Computed values

HSE gives Ca on Hf's site next to Y on Hf's site in monoclinic HfO2 [P21/c] an E<sub>b</sub> for (Ca<sub>Hf</sub>–Y<sub>Hf</sub>)′′′ from Ca<sub>Hf</sub>′′ + Y<sub>Hf</sub>′ (positive = bound) of -0.38 eV.